{"compound": "densified amorphous SiO2", "system": "one CH4 molecule, at one cell's lowest site, centred 2.97 Å from the nearest atom of the undisturbed glass, closest contact H to O 2.52 Å, at rest", "method": "r2SCAN+rVV10", "remark": "the glass is a bond-switching model", "harmonic vibrational frequency of the guest's 13th highest mode with the glass atoms frozen [cm^-1]": 150, "harmonic vibrational frequency of the guest's 14th highest mode with the glass atoms frozen [cm^-1]": 120}
{"compound": "OSG (SiCOH) with two methyl groups per three Si atoms (modeled as Si27C18O45H54)", "system": "one He atom, lowest-energy interstitial site of one cell, centre 2.76 Å from the nearest pristine host atom, shortest contact with the host He···H 2.78 Å, static configuration", "method": "r2SCAN+rVV10", "remark": "the glass is a bond-switching model", "highest harmonic vibrational wavenumber of the guest in the rigid glass [cm^-1]": 90, "2nd largest harmonic wavenumber of the guest species with the host immobilized [cm^-1]": 70, "harmonic wavenumber ν̃ of the 3rd highest guest mode in a rigid glass matrix [cm^-1]": 60}
{"compound": "Nb2O5 with an amorphous structure", "system": "one Ar atom, transition-state structure in the ring of 6 Nb and 6 O forming one cell's limiting constriction, whose centre lies 1.82 Å from the nearest atom of the undistorted network, shortest contact 2.63 Å from guest Ar to host O", "method": "r2SCAN+rVV10", "remark": "a learned potential made the glass; bonds of the glass change; the top is approximate, as no saddle converged", "highest harmonic vibrational wavenumber of the guest in the rigid glass [cm^-1]": 250, "2nd largest harmonic wavenumber of the guest species with the host immobilized [cm^-1]": 190}
{"compound": "a-SiOC (9 at.% C, H-free, Si42C10O64 supercell)", "system": "one CO2 molecule, lowest-energy interstitial site of one cell, centre 2.86 Å from the nearest pristine host atom, shortest contact with the host C···O 2.86 Å, static configuration", "method": "r2SCAN+rVV10", "remark": "the glass is a bond-switching model; for the intact gas, which may also react with the glass", "highest harmonic vibrational wavenumber of the guest in the rigid glass [cm^-1]": 2410, "2nd largest harmonic wavenumber of the guest species with the host immobilized [cm^-1]": 1350, "harmonic wavenumber ν̃ of the 3rd highest guest mode in a rigid glass matrix [cm^-1]": 640, "harmonic vibrational frequency of the guest's 4th highest mode with the glass atoms frozen [cm^-1]": 630, "harmonic vibrational frequency of the guest's 5th highest mode with the glass atoms frozen [cm^-1]": 130, "harmonic vibrational frequency of the guest's 6th highest mode with the glass atoms frozen [cm^-1]": 110}